Simulation summary

Calculations on a 2D sheet of ordered FeS₀.₅Se₀.₅ (space group P2₁/m, No. 11) (3 layers) with LDA (remark: doubtful) yield a DOS near E_F (about ±0.2 eV) of 0.609 states/eV per atom. Calculations on ZrCuInBi (space group P4/nmm, No. 129) with optB88-vdW yield a DOS near E_F (about ±0.2 eV) of 0.448 states/eV per atom. Calculations on a (100) slab of Fe₃Co (space group Pmma, No. 51) (5.9 Å film) with LDA yield a DOS near E_F (about ±0.2 eV) of 0.946 states/eV per atom, a spin polarization ratio near the Fermi energy of -48.46 % and a maximum atom-resolved spin moment of 2.769 Bohr magnetons. Calculations on a thin film exposing the (112̄0) face of tungsten monophosphide (WP) (about 10 Å thick) with WC yield a DOS near E_F (about ±0.2 eV) of 0.719 states/eV per atom. Calculations on a (100) slab of MnP-type chromium monophosphide (5.3 Å film) with PBEsol (remark: doubtful) yield a DOS near E_F (about ±0.2 eV) of 1.085 states/eV per atom. With PBE, we obtain for a (110) slab of LiMg₂Pt (space group Fm3̄m, No. 225) (4.5 Å film) a DOS near E_F (about ±0.2 eV) of 0.546 states/eV per atom. Calculations on the (001) surface of Mn (space group Fm-3m) (14.0 Å film) with r2SCAN (remark: doubtful) yield a DOS near E_F (about ±0.2 eV) of 1.483 states/eV per atom. With PBE, we obtain for Fe2Ni3 (space group C2/m) a DOS near E_F (about ±0.2 eV) of 0.995 states/eV per atom, a spin polarization ratio near the Fermi energy of -67.17 % and a maximum atom-resolved spin moment of 2.609 Bohr magnetons. Calculations on InC (space group P63/mmc) with revPBE+D3(BJ) yield a DOS near E_F (about ±0.2 eV) of 0.444 states/eV per atom and a mean carrier speed at the Fermi energy of 6.119 10⁵ m/s. Calculations on a (110) slab of titanium mononitride (TiN) (10.4 Å film) with LDA yield a DOS near E_F (about ±0.2 eV) of 0.456 states/eV per atom. With PBEsol, we obtain for a (001) slab of palladium diselenide (PdSe₂) (space group Pa3̄, No. 205) (12.4 Å film) (remark: doubtful) a DOS near E_F (about ±0.2 eV) of 0.474 states/eV per atom. With PBEsol, we obtain for FePdSi₄ (space group R3̄m, No. 166) a DOS near E_F (about ±0.2 eV) of 0.404 states/eV per atom. With BLYP, we obtain for Sc3Pb (space group I4/mmm) a DOS near E_F (about ±0.2 eV) of 1.459 states/eV per atom and a mean carrier speed at the Fermi energy of 1.713 10⁵ m/s. Calculations on a (100) slab of Al₃Sn (space group I4/mmm, No. 139) (4.3 Å film) with revPBE+SOC yield a DOS near E_F (about ±0.2 eV) of 0.437 states/eV per atom. Calculations on alpha-ThSi2-type lanthanum disilicide with LDA yield a DOS near E_F (about ±0.2 eV) of 0.515 states/eV per atom. Calculations on a thin film exposing the (111) face of nickel disilicide (NiSi₂) (about 12 Å thick, with Cu for the outermost Si) with rSCAN yield a DOS near E_F (about ±0.2 eV) of 0.286 states/eV per atom. Calculations on a sheet of NbS2 (space group P63/mmc) (1 layer) with PBE+D3(BJ) yield a DOS near E_F (about ±0.2 eV) of 0.859 states/eV per atom. With PBE, we obtain for the (001) surface of Au (space group Fm-3m) (10.2 Å film) a DOS near E_F (about ±0.2 eV) of 0.265 states/eV per atom. With PBE, we obtain for AuAg₃ (space group C2/m, No. 12) a DOS near E_F (about ±0.2 eV) of 0.243 states/eV per atom. With vdW-DF-cx, we obtain for Ni₃Sn₂Sb₂ (space group C2/m, No. 12) a DOS near E_F (about ±0.2 eV) of 0.434 states/eV per atom. With RPBE, we obtain for CoCu (space group P3̄m1, No. 164) a DOS near E_F (about ±0.2 eV) of 0.513 states/eV per atom, a mean carrier speed at the Fermi energy of 5.037 10⁵ m/s, a spin polarization ratio near the Fermi energy of -40.07 % and a maximum atom-resolved spin moment of 1.644 Bohr magnetons. Calculations on CoCuSn₂ (space group P3̄m1, No. 164) with RPBE yield a DOS near E_F (about ±0.2 eV) of 0.641 states/eV per atom and a mean carrier speed at the Fermi energy of 5.373 10⁵ m/s. With LDA, we obtain for the (11-20) surface of NiAl (space group R-3m) (4.1 Å film) a DOS near E_F (about ±0.2 eV) of 0.866 states/eV per atom. With PBE, we obtain for a (010) slab of TiTa (space group Cmmm, No. 65) (13.9 Å film) a DOS near E_F (about ±0.2 eV) of 1.781 states/eV per atom.